reaction TeOF(g) + e⁻ → TeF⁻(g) + O(g) by B2GP-PLYP-D3(BJ)//ωB97X-D3(BJ) (remark: not checked against measurements) → minimum energy thermochemically required for the reaction at 0 K 1.78 eV